First-principles data

Calculations on MnNi3Ge2 (space group P6_3/mmc, No. 194) with r2SCAN+rVV10 yield a volume per atom of 12.2 Å^3/atom. Calculations on Cu2HgSnTe2S2 (space group P1) with r2SCAN+rVV10 yield a volume per atom of 25.0 Å^3/atom.